MnCoSn4 (C2/m, no. 12), Rh(Co), 1/4 substitution by DFT-r2SCAN (remark: doubtful) -> substitution energy E_sub -1.43 eV
Ba3Zn2Ge4, (110) thin film, ca. 8 Å thick, in the ordered crystal's own setting by DFT-r2SCAN -> vacuum work function 2.87 eV
YCoGa (P-62m) by SevenNet-0 (machine-learned potential) -> G_VRH 21.79 GPa, VRH-averaged elastic modulus E 60.82 GPa, C11 122.6 GPa, C12 74.26 GPa, C13 92.93 GPa, C33 110.9 GPa
A15 Ta3Au (Pm-3n), Nb substituting for Au, 1 in 8 by PET-MAD-S 1.6 (machine-learned potential) -> substitution energy E_sub -0.17 eV
Mg6CrNiO8 (P4/mmm, no. 123), neutral Ni(Mg) (site 2 of 3), supercell size: 32 atoms, reference: pure elements by DFT-r2SCAN -> defect formation enthalpy ΔHf 3.57 eV
Sr2PtNiO6 (R-3, no. 148), (11-20) facet, 8.3 Å thick film by DFT (LDA) -> calculated band gap Eg 0.00 eV
Y5ScAl4 (P4/mmm, no. 123), (110) facet, 7.5 Å thick film by DFT-PBEsol -> surface energy γ 1.26 J/m^2
Ti2Mo4Si5 (C2/c, no. 15), neutral V(Mo) (8-fold site), supercell size: 44 atoms, reference: pure elements by DFT-HSE06 (remark: doubtful: it includes the strain energy of another functional's geometry) -> defect formation enthalpy ΔHf 0.99 eV
Ta3W2Mo3 (Immm, no. 71), (100) facet, 8.0 Å thick film by HSEsol -> vacuum work function 4.15 eV
copper(III) oxide (Fdd2, no. 43), (110) facet, 14.9 Å thick film by DFT (LDA) (remark: doubtful: it includes the strain energy of another functional's geometry) -> surface energy γ 1.68 J/m^2
Ta2Co12AlGa (I4/mmm) by DFT-PBEsol -> crystal density 10.71 g/cc, average nearest-neighbor distance ⟨dNN⟩ 2.481 Å, cell parameter a 5.092 Å, unit cell dimension c 13.94 Å, mean Ga–neighbor distance (12 nearest neighbors) 2.489 Å, mean Al–neighbor distance (12 nearest neighbors) 2.491 Å
Mn3Sb2 (R-3m, no. 166) by DFT-PBEsol -> cell volume per atom 16.0 Å³/atom
Na3GaH6 (Fm-3m, no. 225) by PET-OMAD-S (machine-learned potential) -> formation energy -0.05 eV atom⁻¹
AgSn2As3 (Cc, no. 9), S(As) (site 1 of 3), 1/18 substitution by DFT-HSE06 -> calculated E_LUMO − E_HOMO 0.000 eV
InGaAl2O6 (R-3, no. 148), Ti(In), 1/4 substitution by DFT-r2SCAN (remark: doubtful: the run may have ended in a false, metastable or unconverged electronic or spin state) -> calculated largest spacing between adjacent energy levels near the Fermi level 3.722 eV, calculated E_LUMO − E_HOMO 0.000 eV
Zr4NbN4 (I4/m, no. 87), neutral Zr(i), calculated in a cell of 36 atoms by DFT-PBEsol -> density of states within about 0.4 eV of the Fermi energy 0.373 states/eV per atom
Ba2Hg (I4/mmm) by DFT-PBEsol -> density of states within about 0.4 eV of the Fermi energy 0.937 states/eV per atom
Ag6TeO6 (R-3), (11-20) surface, 5.1 Å film by HSE03 -> VBM depth below vacuum 5.38 eV
Cu4MnSe4 (I-42m, no. 121) by DFT-PBEsol -> density of states within about 0.2 eV of the Fermi energy 0.349 states/eV per atom, DOS spin polarization near EF 92.04 %, G_VRH 27.18 GPa, VRH-averaged elastic modulus E 72.77 GPa, C11 100.8 GPa, C12 58.55 GPa
Y3Rh2Sn, (101) thin film, slab thickness of about 10 Å, indexed in the ordered cell, Rh atoms nearest the surface replaced with Pt by mBEEF -> vacuum work function 3.75 eV
Zr2NbIn (P4/mmm, no. 123), (110) facet, 7.5 Å thick film by DFT-HSE06 (remark: doubtful: it includes the strain energy of another functional's geometry) -> surface energy γ 1.77 J/m^2
LaCuO3 (Pbcm, no. 57), (110) facet, 7.6 Å thick film by SevenNet-l3i5 (machine-learned potential) -> surface energy γ 0.96 J/m^2
ScTl2SbTe4 (P2/m, no. 10), Pb(Tl) (site 1 of 2), 1/8 substitution by DFT-HSE06 -> calculated largest spacing between adjacent energy levels near the Fermi level 0.283 eV, calculated E_LUMO − E_HOMO 0.000 eV
RuRh2Pt6 (C2/m, no. 12), (010) facet, 5.8 Å thick film by DFT-r2SCAN -> vacuum work function 5.46 eV
Ta2Sn (I4/mmm, no. 139) by DFT-PBEsol -> cell volume per atom 18.6 Å³/atom
Mn2ZnC (R3m, no. 160), (11-20) facet, 5.6 Å thick film by DFT-HSE06 (remark: doubtful) -> vacuum work function 3.99 eV
Co2Al3Si (Fd-3m, no. 227) by DFT (LDA) (remark: doubtful: it includes the strain energy of another functional's geometry) -> formation energy -0.59 eV atom⁻¹
La6IrCoPt2 (R3, no. 146), neutral La(Pt) (next to 1 Ir and 6 La), supercell size: 30 atoms, reference: pure elements by SG4 (remark: doubtful: it includes the strain energy of another functional's geometry) -> defect formation enthalpy ΔHf 2.87 eV
MgCd3Zn2O6 (Pm, no. 6), neutral V(O) (site 3 of 6), calculated in a cell of 24 atoms by DFT-PBEsol -> calculated largest spacing between adjacent energy levels near the Fermi level 0.856 eV, calculated E_LUMO − E_HOMO 0.856 eV
Mg14ZrAl (Amm2, no. 38) by DFT-HSE06 -> density of states within about 0.4 eV of the Fermi energy 0.396 states/eV per atom
orthorhombic copper germanate, Ni(Cu), 1/6 substitution by r2SCAN+rVV10 (remark: not the ground state) -> cell parameter a 8.147 Å, b lattice parameter 2.949 Å, unit cell dimension c 4.788 Å, ⟨d⟩ from the doped site to its 4 NNs 1.972 Å, relative change in mean atomic volume -1.370 %
InGa4P2Sb3 (R3m, no. 160), neutral P(i), calculated in a cell of 30 atoms by BLYP -> density of states within about 0.4 eV of the Fermi energy 0.135 states/eV per atom